{"compound": "rutile titanium dioxide", "system": "Co replacing Ti (CoTi), charge +1, spin 1, about C1 symmetry, nucleus: Co with 6 O at 1.81 to 1.92 Å, part of the defect, 1.81 Å from the atom with the most spin", "method": "DD-PBE0 on HSE06 geometries", "remark": "this charge is never the stable one", "spin-up minus spin-down electron count in the atom's Voronoi cell [electrons]": 0.554}
{"compound": "baddeleyite (zirconia)", "system": "Au replacing Zr (AuZr), charge 0, spin 1/2, about C1 symmetry, nucleus: O with 3 Zr at 2.08 to 2.18 Å, 2.71 Å from the atom with the most spin", "method": "HSE06", "remark": "this charge is never the stable one", "local p-channel spin population (PAW-sphere projection) [electrons]": 0.018}
{"compound": "cubic boron nitride", "system": "Si-O pair (SiB–ON), charge +1, spin 1/2, about Cs symmetry, nucleus: B with 4 N at 1.55 to 1.57 Å, 2.39 Å from the atom with the most spin, mean of 2 alike", "method": "r2SCAN on HSE06 geometries", "remark": "this charge is never the stable one; the sign means little, as η is near 1", "e²qQ/h for ¹¹B [MHz]": -0.22}
{"compound": "amorphous In-Ga oxide (In:Ga = 1:5)", "system": "O atom (bonded to 1 In and 2 Ga; 2.59 Å from the defect) at an O vacancy holding one H (charge +1; as H on metal; the missing O was bonded to 4 Ga; nearest metals Ga at 1.9 Å, Ga at 2.2 Å, Ga at 2.3 Å, Ga at 2.5 Å and Ga at 3.3 Å)", "method": "r2SCAN", "remark": "such values missed their lab check; a learned potential made the glass", "¹⁷O quadrupolar coupling constant C_Q [MHz]": 6.10, "electric-field-gradient (EFG) asymmetry η": 0.10}
{"compound": "(101) surface of α-cristobalite SiO2 with 4.9 Q³ silanols/nm²", "system": "band of the O-C stretch of CH3 bonded to O (the higher in wavenumber of 2 such; 2 modes per cell) at the reacting site after the step Hf-O-H* + Ti(OMe)4 → Hf-O-Ti(OMe)3* + MeOH (earlier: HfCl4 binds at O-H and loses Cl as HCl, then H2O replaces the grafted group's Cl with OH, releasing HCl (three times)), A_cell = 1.6 nm²", "method": "PBEsol", "remark": "the product may have lower forms", "average length of the stretching bonds [Å]": 1.400}
{"compound": "Gd-doped antipolar orthorhombic Pbca HfO2 with 6.25% Gd on the cation sites and 1.56% charge-compensating O vacancies on the O sites", "system": "coherent with the (001) plane of the polar phase at -3% biaxial strain, in its own most stable orientation, one SQS supercell (Hf30Gd2O63)", "method": "r2SCAN", "remark": "not checked against measurements", "ΔE relative to the polar Pca2_1 film [meV per formula unit]": -79.8}
{"compound": "uncovered (110) surface of SnO2 with the rutile structure", "system": "ordered monolayer of the sulfonic acid C18H38O3S (R-SO3H → RSO3* + H*, R = octadecyl, H* on a surface anion), 4.66 × 10¹⁴ molecules/cm², 2 per cell", "method": "optB88-vdW on rev-vdW-DF2 geometries", "remark": "this kind of calculation missed its lab check; sensitive to the slab's thickness; such changes were mostly too negative; not every molecule is bonded to the surface", "coating-induced vacuum level shift without band bending [eV]": -1.25}
{"compound": "the reaction Rh(hfac)(CO)2* → Rh(hfac)(CO)* + CO* on Rh(211) precovered with 5.6 Al per nm²", "system": "1.78 nm² cell, hfac: hexafluoroacetylacetonate", "method": "harmonic transition-state theory on optB88-vdW//rev-vdW-DF2", "remark": "the same calculation in rev-vdW-DF2 missed its lab check on clean surfaces' barriers; it may split as it lands; may be too fast, as any rise to the separated fragments isn't counted", "log10 of the rate constant of the forward reaction in s⁻¹ at 200 °C": 10.1, "log10 of the rate constant of the forward reaction in s⁻¹ at 300 °C": 10.6, "log10 of the rate constant of the forward reaction in s⁻¹ at 400 °C": 10.9}
{"compound": "c-indium oxide", "system": "B replacing In (BIn), C2 In site, +3 charge, spin-polarized with 1 unpaired electron(s), off-site B, phonon–carrier scattering neglected", "method": "r2SCAN + T-matrix and Boltzmann transport", "remark": "this method missed its lab check on dopants that give free carriers; the defect's scattering is probably a little low; leaves out scattering by the defect's spin or reorientation; rough, as it's largely extrapolated to long waves", "κ_L at 300 K with 1 × 10²¹ defects/cm³ [W/(m·K)]": 4.94}
{"compound": "reaction Al(CH3CH(CH2)CH3)2* + ZrCpCl3* → Al(CH3CH(CH2)CH3)2Cl* + ZrCpCl2* on Al-terminated D023-ZrAl3(110)", "method": "harmonic transition-state theory on RPBE//rev-vdW-DF2", "remark": "only an estimate, as no saddle converged", "log10 of the forward rate constant in site⁻¹ s⁻¹ at 200 °C and unit coverages": 8.2, "log10 of the forward rate constant in site⁻¹ s⁻¹ at 300 °C and unit coverages": 8.9, "log10 of the forward rate constant in site⁻¹ s⁻¹ at 400 °C and unit coverages": 9.5, "log10 k_b (s⁻¹ per site, unit coverages) at 300 °C": 5.6}
{"compound": "a parallel bilayer of CdI2-type ZnCl2 on PtS2 in AbC AbC stacking", "system": "sites lettered from the bottom, anions in capitals, strained to a common lattice", "method": "rev-vdW-DF2", "remark": "not checked against measurements", "VB edge position relative to E_vac on the upper side [eV]": -6.318, "E_CBM w.r.t. the vacuum above the top surface [eV]": -4.588}
{"compound": "Ge(111) with a full monolayer of H in on-top sites", "system": "band of the bend of GeH bonded to three Ge (10 modes per cell) at the reacting site before the step Ge-H* + Hf(NMe2)4 → Ge-Hf(NMe2)3* + HNMe2, A_cell = 1.2 nm²", "method": "rev-vdW-DF2", "remark": "not checked against measurements", "infrared intensity I_⊥ (per cell, field perpendicular to the surface plane) [km/mol]": 0.0}
{"compound": "Al(C2H5)(dmap) adsorbed on Al-terminated Ni2Al3(10-11)", "system": "dmap: 1-dimethylamino-2-propoxide", "method": "rev-vdW-DF2", "d_Al–N of the adsorbed species [Å]": 2.10, "longest C-N bond length in the adsorbate [Å]": 1.49}
{"compound": "alpha-gallium nitride", "system": "Zn-In pair (ZnGa–InGa), total magnetic moment 1 μB for q = 0 and 0 μB for q = -1", "method": "r2SCAN", "remark": "such values missed their lab check", "reorganization energy in charge state 0, from the optimized geometry of charge state -1 [eV]": 0.18, "mean number of phonons emitted (Huang–Rhys factor) on relaxing in charge state 0 from the charge -1 geometry": 2.6, "energy of the effective phonon mode at charge 0, 1D configuration coordinate for the 0/-1 transition [meV]": 31, "reorganization energy in charge state -1, from the optimized geometry of charge state 0 [eV]": 0.19, "mean number of phonons emitted (Huang–Rhys factor) on relaxing in charge state -1 from the charge 0 geometry": 2.9, "energy of the effective phonon mode at charge -1, 1D configuration coordinate for the 0/-1 transition [meV]": 38}
{"compound": "first intermediate in the aqueous cleavage of the Si-H bond of SiH-H on an edge of a ten-atom cage cut from silicon and capped with H, as on a (100) face (a cluster model of silicon) by OH⁻ with N(CH3)4⁺", "system": "3 further explicit waters, etchant at 1 mol/L, its parts already together, associative path; at this point: adduct", "method": "ωB97M-V/SMD//B3LYP-D4", "Wiberg bond index of the Si–H bond to the leaving group": 0.91, "IAO net charge q(Si) of the central atom [e]": 0.70, "charge of the departing H atom in the intrinsic atomic orbital basis [e]": -0.15, "WBI(Si–O, new bond)": 0.52}
{"compound": "Si–N bond cleavage in the silicon nitride cluster model Si(NH2)3-N(SiH3)2 by HF with H3PO4 in aqueous solution", "system": "associative route in 1 M pre-associated etchant with 3 extra explicit solvent waters", "method": "B3LYP-D4/C-PCM", "remark": "this method missed its lab check; probably overstates the barrier, as another protonated group would leave first; rough, as its top isn't a saddle; ωB97M-V's Si-N barriers are far below those from measured etch rates", "free-energy increase ΔG at 25 °C between the two states identified by ωB97M-V as setting the barrier [kJ mol⁻¹]": 93.5}
{"compound": "oxygen vacancy in amorphous In–Sn–Zn–O (In:Sn:Zn = 4:1:1)", "system": "electron chemical potential at the CBM, ½O2 as the reservoir", "method": "HISS", "remark": "a learned potential made the glass; not checked against measurements; some of its traps are shallow in r2SCAN, and may ionise in a larger cell; at some sites another trap is over 1 eV lower", "σ(E_f) over sites, q = 0 [eV]": 0.65}
{"compound": "untwisted (0°) bilayer of MgBr2 atop HfSe2 under in-plane interlayer translation from AbC AbC to AbC BcA", "system": "sites labeled bottom to top, uppercase for anions and lowercase for cations, strained to the same lattice parameter", "method": "LDA", "remark": "not checked against measurements", "in-plane lattice constant [Å]": 3.703, "Δ(V_vac,top − V_vac,bottom) [mV]": -76.8, "switchable 2D sheet polarization (half the size of the change in dipole per area normal to the plane) [pC/m]": 0.340, "sliding barrier out of AbC AbC stacking [meV per unit cell]": 18.96, "energy barrier per unit area for interlayer sliding away from AbC AbC stacking [meV/Å^2]": 1.596, "sliding barrier starting from the AbC BcA stacking configuration [meV per unit cell]": 5.46}
{"compound": "w-aluminum nitride", "system": "S-Ge pair (SN–GeAl), charge -2, atom: S with 3 Al at 2.20 to 2.25 Å and 1 Ge at 2.32 Å, part of the defect", "method": "r2SCAN ΔSCF", "remark": "such values missed their lab check, which had only other elements", "S 2p core-level binding energy shift relative to substitutional S on the N site in charge state +1 [eV]": -1.38, "S 2p initial-state CLS vs. S_N (q = +1) [eV]": -1.02, "S 2p XPS shift due to final-state effects (referenced to sulfur substituting for nitrogen in the +1 charge state) [eV]": -0.36}
{"compound": "gas-phase dissociative ionization e⁻ + Ti(SiMe3)(OMe)3 → Ti(OMe)3⁺ + SiMe3 + 2 e⁻", "method": "r2SCAN-D4//ωB97X-D3(BJ)", "remark": "not checked against measurements", "thermochemical reaction threshold ΔE(0 K) [eV]": 8.41}
{"compound": "amorphous In-Ga-Zn-O (In:Ga:Zn = 2:1:1)", "system": "O atom (bonded to 1 In, 2 Ga and 1 Zn; 2.91 Å from the defect) at interstitial H (charge -1; as H on metal; nearest metals In at 1.8 Å, In at 1.9 Å, Zn at 2.7 Å, Zn at 3.0 Å and In at 3.2 Å)", "method": "r2SCAN", "remark": "not checked against measurements; a learned potential made the glass; usually not the lowest form at this charge; without the cell's charged background, about 0.2 eV higher per unit of positive charge; with the core hole its sign may differ", "initial-state chemical shift of the O 1s binding energy from its mean in the defect-free film [eV]": 0.15, "initial-state contribution to the O 1s binding energy shift, referenced to the same atom with no defect present [eV]": 0.09}
{"compound": "amorphous Ga-Zn mixed oxide with a molar Ga-to-Zn ratio of 5:1", "system": "O atom (bonded to 3 Ga; 3.54 Å from the defect) at an O vacancy holding two H (charge 0; as two H on metals; the missing O was bonded to 3 Ga; nearest metals Ga at 1.7 Å, Ga at 1.9 Å, Ga at 2.3 Å, Ga at 3.3 Å and Ga at 3.4 Å)", "method": "LAK on r2SCAN geometries", "remark": "such values missed their lab check; a learned potential made the glass", "¹⁷O quadrupolar coupling constant C_Q [MHz]": 4.23}
{"compound": "aqueous conversion of [Ba(C6H6O7)(H2O)8] (distorted bicapped square antiprismatic, singlet, ligand bound by 1 alcohol OH and 1 carboxyl O, protonated at carboxyl O and coordinated alcohol O) to [Ba(C6H6O7)(H2O)7] (capped square antiprismatic, singlet, ligand bound by 2 carboxyl O, protonated at alcohol O and carboxyl O)", "system": "balanced by liquid water; ligand, in any protonation state: citrate", "method": "PBE0-D3(BJ)/SMD//B3LYP-D4 with no outer waters", "remark": "not checked against measurements", "ΔG⦵ at 25 °C [kJ mol⁻¹]": -24.9}
{"compound": "amorphous Ga-Zn mixed oxide with a molar Ga-to-Zn ratio of 2:1", "system": "O atom (neighbours Ga at 1.81 Å (which has 4 O), Zn at 1.93 Å (4 O), Ga at 1.93 Å (5 O); 3.43 Å from the defect) at an O vacancy (charge +2; the missing O was bonded to 2 Ga and 1 Zn; nearest metals Ga at 1.9 Å, Ga at 2.0 Å, Zn at 2.0 Å, Zn at 3.2 Å and Ga at 3.3 Å), spectrum broadened by 1 eV, photon energies calibrated using the experimental ZnO peak", "method": "r2SCAN with a full core hole", "remark": "such values missed their lab check; a learned potential made the glass; includes a lasting rearrangement of the glass", "X-ray absorption onset E_onset at the O K edge (0.25 Mb criterion) [eV]": 532.23, "E_centroid (O K-edge XAS, 528–548 eV) [eV]": 538.85, "1st peak energy in O K-XANES (of 4 peaks) [eV]": 534.1, "absorption peak position E_peak at the O K edge (peak 2 of 4) [eV]": 538.1, "energy of the 3rd of 4 peaks in the O K-edge XAS spectrum [eV]": 541.6, "O K-edge NEXAFS peak position (4th of 4) [eV]": 544.5}
{"compound": "Sn at the Σ5 symmetric tilt grain boundary with [001] tilt axis and (210) GB plane in bcc W", "system": "one impurity atom per 0.90 nm²", "method": "PBEsol", "remark": "the same calculation in r2SCAN missed its lab check", "segregation energy at the preferred site with respect to the substitutional position in bulk W (negative = exothermic) [eV]": -1.21}
{"compound": "monoclinic hafnium oxide", "space_group": "P21/c", "system": "Li-Al pair (Li_i–Al_Hf), charge +1, spin 1/2, about C1 symmetry, nucleus: O with 3 Hf at 2.05 to 2.12 Å, 4.93 Å from the atom with the most spin", "method": "r2SCAN on HSE06 geometries", "remark": "in a test radical the isotropic part was over 25% off the all-electron value", "Fermi contact hyperfine coupling a_iso of ¹⁷O [MHz]": -3.65, "¹⁷O dipolar hyperfine coupling T (A∥ = a_iso + 2T) [MHz]": -3.03}
{"compound": "reaction Ru(C6H6)(tmm)* → Ru(cyclo[CCHCHCHCHCH])(tmm)* + H* on Ru(0001) precovered with 10.1 O per nm²", "system": "1.59 nm² cell, tmm: trimethylenemethane", "method": "harmonic transition-state theory on r2SCAN+rVV10//rev-vdW-DF2", "remark": "the same calculation in rev-vdW-DF2 missed its lab check on clean surfaces' barriers; may be too fast, as any rise to the separated fragments isn't counted", "log10 of the rate constant of the forward reaction in s⁻¹ at 200 °C": 4.0, "log10 of the rate constant of the forward reaction in s⁻¹ at 300 °C": 5.6, "log10 of the rate constant of the forward reaction in s⁻¹ at 400 °C": 6.8}
{"compound": "O vacancy plus H close to the interface between monoclinic-phase HfO2(001) and amorphous SiO2", "system": "0.6 Å deep in a-SiO2, measured from interface 1", "method": "HISS", "remark": "one site in one model; a metastable level in HSE06; its rebonding leaves an atom further out short of a bond; the same calculation in HSE06 missed its lab check", "height of the 0/-1 charge-state transition level above the valence band maximum of monoclinic HfO2 [eV]": 5.25}
{"compound": "amorphous-phase Ga2O3", "system": "H atom (neighbours Ga at 1.66 Å (which has 4 O), Ga at 2.15 Å (4 O); nearest O at 2.47 and 2.52 Å) at an O vacancy holding one H (charge 0; as H on metal; the missing O was bonded to 3 Ga; nearest metals Ga at 2.0 Å, Ga at 2.1 Å, Ga at 2.1 Å, Ga at 3.0 Å and Ga at 3.2 Å)", "method": "LAK on r2SCAN geometries", "remark": "a learned potential made the glass; this form is never the stable one in HSE06", "s-orbital spin population in the atom's PAW sphere [electrons]": 0.001}
{"compound": "interstitial Si near the interface of SiO2 on Si3N4", "system": "2.4 Å into the amorphous Si3N4 from interface 1, bonded to 2 N + 1 O + 1 Si at charge +2, bonded to 2 N + 1 Si at charge -2", "method": "HSE06", "remark": "one site in one model; includes a wider rearrangement of the stack; the defect moves or rebonds away from this site; this method missed its lab check; includes rebonding", "vertical transition level relative to the a-Si3N4 valence band maximum, q = +1 → 0 [eV]": 2.82, "energy gained by relaxing the defect in charge state 0 from the geometry of charge state +1 [eV]": 1.29, "vertical transition level relative to the a-Si3N4 valence band maximum, q = 0 → +1 [eV]": 0.48, "energy gained by relaxing the defect in charge state +1 from the geometry of charge state 0 [eV]": 1.05, "1D configuration coordinate offset ΔQ, charge states +1/0 [amu^½ Å]": 5.4}
{"compound": "amorphous In-Ga-Zn-O (In:Ga:Zn = 4:1:1)", "system": "O atom (bonded to 2 In and 2 Zn at 1.97 to 2.29 Å), quenched, defect-free, sample ID 5", "method": "HSE06 on r2SCAN geometries", "remark": "such values missed their lab check; a learned potential made the glass; the sign means little, as η is near 1", "¹⁷O quadrupolar coupling constant C_Q [MHz]": 1.98}
{"compound": "protonolysis reaction ZrH2F2(g) + H2(g) → ZrH3F(g) + HF(g)", "method": "collision-limit rate theory on r2SCAN-D4//ωB97X-D3(BJ)", "remark": "the same calculation in ωB97M-V missed its lab check on rates; no saddle was found, and the real rate may be far lower", "common logarithm of an upper bound on the second-order rate coefficient in cm³ molecule⁻¹ s⁻¹ at 100 °C in the infinite-pressure limit": -42.4, "common logarithm of an upper bound on the second-order rate coefficient in cm³ molecule⁻¹ s⁻¹ at 200 °C in the infinite-pressure limit": -35.2, "common logarithm of an upper bound on the second-order rate coefficient in cm³ molecule⁻¹ s⁻¹ at 300 °C in the infinite-pressure limit": -30.5, "common logarithm of an upper bound on the second-order rate coefficient in cm³ molecule⁻¹ s⁻¹ at 400 °C in the infinite-pressure limit": -27.2}